near-interface V_O, monoclinic HfO2(001) on amorphous SiO2, 5.9 Å into the monoclinic HfO2 from interface 1, at a site bonded to 3 Hf
functional: DFT (r2SCAN)
remark: one site in one model; the same calculation in HSE06 missed its lab check
effective correlation energy U_eff at charge state +1: 0.53 eV
effective correlation energy U_eff at charge state 0: 1.24 eV
effective correlation energy U_eff at charge state -1: 0.16 eV

oxygen interstitial defect in amorphous In-Ga-Zn oxide of metal composition In:Ga:Zn = 1:2:1, at a site where it rests at charge 0 as a peroxide ion, with O bonded to Zn at 2.08 Å, Ga at 2.17 Å, In at 2.22 Å, and O bonded to Ga at 2.12 Å, In at 2.18 Å
functional: DD-PBE0
remark: a learned potential made the glass; not checked against measurements, and a related check on crystals missed; a single hole may be bound too weakly; one site in one model; a lower form of another sort isn't counted
effective U of the defect: -1.23 eV

one N atom replacing one O atom in a-InGaZnO4 at a reduced density of 5.24 g/cm³, at an O site originally bonded to Zn at 2.00 Å, In at 2.04 Å, In at 2.05 Å
functional: DFT (r2SCAN)
remark: a learned potential made the glass; not checked against measurements, and a related check on crystals missed; a single hole may be bound too weakly; one site in one model
effective U of the defect: 0.04 eV

amorphous indium gallium oxide (In:Ga = 1:2 in atomic ratio) with interstitial oxygen, at a site where it rests at charge 0 as a peroxide ion, with O bonded to Ga at 1.95 Å, In at 2.18 Å, and O bonded to In at 2.14 Å, In at 2.15 Å
functional: DFT (r2SCAN)
remark: a learned potential made the glass; not checked against measurements, and a related check on crystals missed; a single hole may be bound too weakly; one site in one model; includes a lasting rearrangement of the glass
effective U of the defect: -0.92 eV

C interstitial near the SiO2/4H-SiC(1-100) interface, 5.7 Å into the amorphous SiO2 from interface 1, bonded to 1 O + 1 Si at charge +2, bonded to 1 O + 2 Si at charge -2
functional: HISS
remark: one site in one model; includes a wider rearrangement of the stack; the same calculation in HSE06 missed its lab check
effective correlation energy U_eff at charge state +1: 0.21 eV
effective correlation energy U_eff at charge state 0: 3.19 eV

interstitial H near the interface in model 2 of a-SiO2 on a-InGaZnO4, 5.0 Å into the amorphous SiO2 from interface 2, bonded to 1 O at charge +1, bonded to 1 Si at charge -1
functional: HISS
remark: one site in one model; the same calculation in HSE06 missed its lab check
effective correlation energy U_eff at charge state 0: -3.30 eV

an O vacancy near the interface of amorphous HfO2 on amorphous InGa3Zn2O8, 5.5 Å into the amorphous HfO2 from interface 2, at a site bonded to 4 Hf
functional: HISS
remark: one site in one model; a nearby site is lower; a lower state of another sort isn't counted; a lower structure may be missing; the same calculation in HSE06 missed its lab check
effective correlation energy U_eff at charge state +1: 0.79 eV

oxygen interstitial defect in amorphous In-Ga-Zn oxide of metal composition In:Ga:Zn = 1:1:4, at a site where it rests at charge 0 as a peroxide ion, with O bonded to Zn at 2.00 Å, In at 2.23 Å, and O bonded to Zn at 1.97 Å, Zn at 1.98 Å
functional: DFT (r2SCAN)
remark: a learned potential made the glass; not checked against measurements, and a related check on crystals missed; a single hole may be bound too weakly; one site in one model; includes a lasting rearrangement of the glass; a lower form of another sort isn't counted
effective U of the defect: -0.26 eV

interstitial O in amorphous In-Ga oxide (In:Ga = 2:1), at a site where it rests at charge 0 as a peroxide ion, with O bonded to Ga at 1.86 Å, In at 2.17 Å, and O bonded to In at 2.22 Å, In at 2.52 Å
functional: hybrid DFT (HSE06)
remark: a learned potential made the glass; not checked against measurements, and a related check on crystals missed; a single hole may be bound too weakly; one site in one model; includes a lasting rearrangement of the glass; a lower form of another sort isn't counted
effective U of the defect: -1.33 eV

+2 charge state of a peroxide created by self-trapping of holes in a-In-Zn-O (In-to-Zn ratio of 1 to 2), on atoms within a few Å of an O site at the top of the valence band, originally bonded to Zn at 1.99 Å, In at 2.12 Å, In at 2.41 Å, Zn at 2.49 Å
functional: DD-PBE0
remark: a learned potential made the glass; not checked against measurements, and a related check on crystals missed; a single hole may be bound too weakly; one site in one model; includes a lasting rearrangement of the glass; a lower form of another sort isn't counted
effective U of the defect: -0.93 eV

amorphous indium gallium oxide (In:Ga = 1:5 in atomic ratio) with interstitial oxygen, at a site where it rests at charge 0 as a peroxide ion, with O bonded to Ga at 1.95 Å, Ga at 1.98 Å, and O bonded to Ga at 1.92 Å, In at 2.58 Å
functional: DD-PBE0
remark: a learned potential made the glass; not checked against measurements, and a related check on crystals missed; a single hole may be bound too weakly; one site in one model
effective U of the defect: -0.36 eV

an O vacancy near the interface of amorphous Al2O3 on amorphous SiO2, 2.1 Å into the amorphous Al2O3 from interface 2, at a site bonded to 3 Al
functional: TASK
remark: one site in one model; includes a wider rearrangement of the stack; the same calculation in HSE06 missed its lab check
effective correlation energy U_eff at charge state 0: 3.36 eV

Ga vacancy near the interface of Al2O3 on GaN(0001), 4.2 Å into the GaN from interface 2, the N face, (000-1), of GaN against Al2O3, at a site bonded to 4 N
functional: TASK
remark: one site in one model; the defect moves or rebonds away from this site; includes a wider rearrangement of the stack; not converged with the cell's size; an unsure charge correction; the same calculation in HSE06 missed its lab check
effective correlation energy U_eff at charge state +3: 1.20 eV

a-InGaZnO (In:Ga:Zn = 2:1:1) with one O atom replaced by N, at an O site originally bonded to Ga at 1.86 Å, Ga at 1.90 Å, In at 2.05 Å
functional: HISS
remark: a learned potential made the glass; not checked against measurements, and a related check on crystals missed; a single hole may be bound too weakly; one site in one model
effective U of the defect: 1.29 eV

+2 charge state of a peroxide created by self-trapping of holes in a-In-Zn-O (In-to-Zn ratio of 1 to 3), on atoms within a few Å of an O site at the top of the valence band, originally bonded to Zn at 1.93 Å, Zn at 1.96 Å, Zn at 1.97 Å, Zn at 2.01 Å
functional: HSE06 (relaxed in HSE06)
remark: a learned potential made the glass; not checked against measurements, and a related check on crystals missed; one site in one model
effective U of the defect: -0.51 eV

interstitial O2 in a-In2O3, at a site beside a void where it rests at charge 0 as a triplet O2 molecule, with O bonded to In at 2.62 Å, In at 2.64 Å, and O bonded to no metal
functional: HISS
remark: a learned potential made the glass; not checked against measurements, and a related check on crystals missed; one site in one model
effective U of the defect: 0.80 eV